DFT results

Within PBEsol on HSE06 geometries, a defect pair of a Ca substitutional on Al and a Hf substitutional on Al (Ca_Al–Hf_Al) in sapphire (alumina) (charge -1, spin 1/2, about C3 symmetry, nucleus: Hf with 6 O at 2.06 to 2.13 Å, part of the defect and with the most spin) is found to have a net spin within the atom's Voronoi cell of 0.526 electrons.
atomic Cl adsorbed on Si-terminated PtSi(011) (axes b < a < c) precovered with 5.1 Cl per nm² (1.58 nm² cell) was studied in optB88-vdW//rev-vdW-DF2 (remark: the same calculation in rev-vdW-DF2 missed its lab check on clean surfaces; the surface itself rearranges; the layer rearranges into a higher form than its reference, and a lower one may exist), where its E_ads (negative if bound) equals -2.47 eV and its change in adsorbate binding energy from the clean surface (positive = weakened, negative = strengthened) equals 1.32 eV.
Within PBEsol, the band of the Ga-O stretch of OH bonded to Ga (one mode per cell) at the reacting site before the step O-SiH2(NHtBu)* + H2O → O-SiH2(OH)* + tBuNH2 (earlier: SiH2(NHtBu)2 binds at O-H and loses NHtBu as tBuNH2) on a-InGaZnO4 terminated by OH at an areal density of 6.9 nm⁻² (1.2 nm² surface cell) (remark: one small patch, and a learned potential made the glass) is found to have an average interatomic distance in the bonds that stretch of 1.828 Å.
A Ga atom (bonded to 4 O; 3.36 Å from the defect) at interstitial H (charge +1; as a hydroxyl; nearest metals Ga at 2.4 Å, Ga at 2.4 Å, Ga at 2.5 Å, Ga at 2.9 Å and Zn at 3.1 Å) in amorphous gallium zinc oxide with an atomic Ga:Zn ratio of 5:1 was studied in r2SCAN (remark: not checked against measurements; a learned potential made the glass; without the cell's charged background, about 0.2 eV higher per unit of positive charge; with the core hole its sign may differ), where its initial-state Ga 1s binding energy relative to the average for gallium in the defect-free film equals 0.57 eV and its Ga 1s binding energy shift without final-state effects, relative to the same atom in the absence of the defect equals 0.09 eV.
Fe on Ga's site next to interstitial N in wurtzite GaN (space group P63mc) (charge +2, spin 2, about C1 symmetry, nucleus: N with 1 Fe at 1.93 Å and 3 Ga at 1.96 Å, 1.93 Å from the atom with the most spin) was studied in r2SCAN on HSE06 geometries (remark: may be spin-contaminated), where its ¹⁴N nuclear quadrupole coupling constant equals -0.68 MHz and its net spin within the atom's Voronoi cell equals 0.211 electrons.
WF6/TiO2-terminated tetragonal SrTiO3(001) (clean) (coverage 0.83 per nm², reacted: split into WOF5 (with O from the surface, on Ti) and F (on Sr and Ti), 1 W-F bond opened) was studied in rev-vdW-DF2//r2SCAN+rVV10 (remark: not checked against measurements; the real surface's reconstruction is left out; other products may be lower), where its energy change on reactive adsorption of the gas-phase molecule (negative if exothermic) equals -2.55 eV.
Within r2SCAN molecular dynamics, the recoil ejection of Cl from the surface of HCl-modified H-Si(110) (originally one H on each top Si, 2.4 HCl/nm² added) (one trajectory with 9.322 eV imparted along the outward normal to Cl lying 1.01 Å below the uppermost atom and held to the surface by 1 Cl-Si bond, 1.25 nm² surface cell at 0 K) is found to have a ΔE_pot(t = 61.87 fs) of 4.39 eV, a ΔE_pot(t = 74.31 fs) of 4.97 eV, a ΔE_pot(t = 89.17 fs) of 5.52 eV, a ΔE_pot(t = 106.77 fs) of 5.90 eV and a ΔE_pot(t = 126.57 fs) of 6.11 eV.
Within r2SCAN ΔSCF on r2SCAN+rVV10 geometries, a surface Hf atom (bonded to 4 O and 2 F, and to Cl of the adsorbate; 1.0 Å below the adsorbate-free surface's top heavy atom) beside intact adsorbed ZrCl4 on F-terminated monoclinic HfO2(001) (7.6 bridging F/nm²) (coverage = 0.95/nm2) (remark: its lab check passed, but had no case like this; one of several forms of this termination; the surface is metastable, as it has a lower form; less sure for a transition metal in a compound) is found to have a Hf 4f7/2 chemical shift referenced to the substrate's own Hf 4f7/2 line of 0.05 eV, an initial-state contribution to the Hf 4f7/2 core-level shift relative to the substrate peak of -0.15 eV and a Hf 4f7/2 final-state shift vs. the substrate line of 0.20 eV.
A defect pair of a P substitutional on Si and a P substitutional on Si (P_Si–P_Si) in sinoite (disilicon dinitride oxide) (defect charge of -2) was studied in r2SCAN, where its Bader charge on a single N atom at 1.5 Å from the defect centre equals -2.13 e, its Bader charge on a single O atom at 1.8 Å from the defect centre equals -1.57 e, its Bader charge on a single N atom at 1.9 Å from the defect centre equals -2.19 e, its Bader charge on a single N atom at 2.1 Å from the defect centre equals -2.20 e, its Bader charge on a single Si atom at 2.5 Å from the defect centre equals 3.13 e and its Bader charge on a single Si atom at 2.8 Å from the defect centre equals 3.12 e.
Within rev-vdW-DF2, Rh(MeCp)(chd) adsorbed on Rh(100) (chd: 1,3-cyclohexadiene) (remark: this method missed its lab check; an adsorbed state has a lower form, perhaps behind a barrier) is found to have an E_ads (negative if bound) of -1.75 eV and a formation energy relative to Rh(s), CH4(g) and H2(g) of 11.33 eV.
Within optB86b-vdW on r2SCAN geometries, migration of the Ir interstitial in cubic nickel disilicide (space group Fm-3m) (remark: not checked against measurements) is found to have an activation energy for migration in three dimensions of 3.07 eV and a transition-state solution energy of Ir, highest saddle, vs. elemental bulk Ir of 3.30 eV.
Within r2SCAN, an As substitutional on Zn (As_Zn) in B4 zinc oxide (μ_tot(q = +2) = 1 μB, μ_tot(q = +1) = 0 μB) (remark: one charge is never the lowest (negative U); one vibration describes it poorly; from an extrapolated curve; such values missed their lab check) is found to have a HR factor, q = +2, starting at the q = +1 geometry of 29 and a HR factor, q = +1, starting at the q = +2 geometry of 36.
Within HSE06, a defect pair of an Y substitutional on Hf and an O vacancy defect (Y_Hf–Vac_O) in ordered Hf0.5Zr0.5O2 (space group Pc) (polar orthorhombic phase, Hf and Zr in alternate (001) planes, charge 0, spin 1/2, on the O site with 2 Hf and 1 Zr at a mean 2.11 Å, about C1 symmetry, nucleus: Zr with 7 O at 2.04 to 2.28 Å, 3.54 Å from the atom with the most spin) (remark: the isotropic part lacks core polarization) is found to have a b(⁹¹Zr) (axial hf coupling, A∥ = a + 2b) of -0.61 MHz.
Intact adsorbed NH3 on clean Si0.5Ge0.5(100)-p(2×2) with buckled dimers (coverage = 0.82/nm2) was studied in r2SCAN on r2SCAN+rVV10 geometries (remark: one random arrangement of the alloy), where its adsorbate-induced vacuum level shift relative to the adsorbate-free surface equals -0.78 eV.
the splitting of the silicon model compound Si(OH)3-SiH2SiH3 at the Si-Si bond by the F⁻ anion in water (microsolvated by 3 extra waters, 1 mol/L etchant, associative route) was studied in ωB97M-V/C-PCM//B3LYP-D4 (remark: this method missed its lab check), where its ΔG‡(25 °C, largest rise from reactants or any earlier minimum) equals 37.5 kJ/mol and its log10 of the reaction rate per bond in 1/s from the Eyring equation at 25 °C with 1 M etchant equals 6.2.
the surface reaction SiH(CH3)3* → SiH(CH3)2* + CH3* on the (111) facet of Ir precovered with 3.1 acac nm⁻² (1.61 nm² cell, acac: acetylacetonate) was studied in rev-vdW-DF2 (remark: the layer has a lower arrangement that the search missed; the layer rearranges into a lower form than its reference; the search may have missed a lower arrangement of the layer; the barrier may be too low, as DFT didn't follow the whole path), where its transition-state C–Si bond length for the bond being broken equals 2.80 Å, its ν_imag of the transition state (magnitude, slab frozen) equals 381 1/cm, its total net Bader charge of the adsorbed species in the TS geometry equals -0.02 e and its zero-point energy contribution to the forward activation barrier equals -0.05 eV.
Within optB88-vdW//rev-vdW-DF2, Al(CH3)2Cl on Al-terminated RuAl(100) with 11.2 preadsorbed CO per nm² (supercell area of 1.07 nm²) (remark: a rough estimate, and no saddle) is found to have an energy required to push the molecule through the adsorbed layer, relative to the gas of 3.12 eV.
Within r2SCAN, a defect pair of a Ca vacancy defect and the H interstitial (Vac_Ca–H_i) in fluorite calcium fluoride (charge -1, C2v symmetry, local vibrational mode: the highest of 4, a bend or wag of H across its bonds to F and F) is found to have a harmonic wavenumber of 1421 1/cm, a harmonic wavenumber for a supercell of 72 lattice sites with single-k-point sampling of 1414 1/cm and a harmonic frequency with the defect's H replaced by D of 1025 1/cm.
Within PBE0-D3(BJ) on r2SCAN+rVV10 geometries, the reaction Si-O + CH3OH → Si-OCH3 + H-O of one molecule with one Si-O bond in CH2-bridged OSG (SiCOH) with CH2 at 25% of the bridging sites (modeled as Si32C16O48H32) (avg. over 3 typical bond sites) (remark: the same calculation in r2SCAN+rVV10 missed its lab check on reaction energies; the glass is a bond-switching model) is found to have a product-state energy with the free molecule plus empty glass as the zero of energy (negative = more stable) of 1.18 eV.
Within RPBE, a Pd substitutional on Zr (Pd_Zr) in rock-salt zirconium nitride (remark: not checked against measurements) is found to have a P_min, lowest principal value of the elastic dipole tensor P_ij (P > 0 for expansion) of 3.2 eV, a median of the three elastic dipole tensor eigenvalues (positive when the crystal tends to expand) of 4.0 eV and a largest principal value of the elastic dipole tensor (positive for lattice expansion) of 6.4 eV.
the reaction HCOOH* → HCOO* + H* on Mo(110) precovered with 2.3 acac per nm² (1.75 nm² cell, acac: acetylacetonate) was studied in rev-vdW-DF2 (remark: this method missed its lab check on clean surfaces' barriers; the layer has a lower arrangement that the search missed), where its intrinsic activation energy of the surface step, from the adsorbed reactant equals 0.36 eV and its reverse barrier height, E_b,rev, from products at infinite separation on the surface equals 1.49 eV.
Ca on Al's site next to a vacancy of Al in wurtzite AlN (space group P63mc) (net spin 2 μB at charge -2 and 1 μB at charge -3, in a metastable form at charge -2) was studied in DD-r2SCAN (remark: the pair isn't bound at some charges; such values missed their lab check), where its relaxation energy in charge state -2, from the equilibrium geometry of charge state -3 equals 0.76 eV, its HR factor, q = -2, starting at the q = -3 geometry equals 12, its effective phonon energy ħΩ in charge state -2, along the -2/-3 configuration coordinate equals 55 meV, its relaxation energy in charge state -3, from the equilibrium geometry of charge state -2 equals 0.85 eV, its HR factor, q = -3, starting at the q = -2 geometry equals 13 and its effective phonon energy ħΩ in charge state -3, along the -2/-3 configuration coordinate equals 59 meV.
Within ωB97M-V/C-PCM//B3LYP-D4, the aqueous cleavage of the Si-Si bond of SiHF2-SiH3 (a cluster model of silicon) by F⁻ with NH4⁺ (3 further explicit waters, etchant at 1 mol/L, its parts already together, associative path) (remark: this method missed its lab check) is found to have a ΔG‡ at 25 °C (maximum rise in G from the reactants or any prior on- or off-path minimum) of 76.4 kJ/mol and a lg(k/s⁻¹) per bond from Eyring theory at 25 °C and c(preassociated etchant) = 1 mol/L of -0.6.
Within LAK on r2SCAN geometries, a Ga atom (bonded to 5 O; 3.78 Å from the defect) at interstitial H (charge -1; as a hydroxyl; nearest metals Ga at 2.4 Å, In at 2.7 Å, In at 2.8 Å, Ga at 3.0 Å and Ga at 3.1 Å) in amorphous indium gallium oxide with an atomic In:Ga ratio of 1:1 (remark: such values missed their lab check; a learned potential made the glass; it may ionize in a larger cell; metals trap two of the electrons, and in HSE06 such forms are almost never as stable as charge +1) is found to have a nuclear quadrupole coupling constant C_Q of ⁷¹Ga of -11.6 MHz.